CsMgAuSe₂ (space group Cmme) was studied in r2SCAN+rVV10, where its formation energy relative to the convex hull equals 0.0 meV atom⁻¹, its cohesive energy of the solid equals 3.49 eV/atom, its mass per unit volume equals 5.83 g/cm^3 and its ΔHf (incl. SOC) equals -1.120 eV/atom.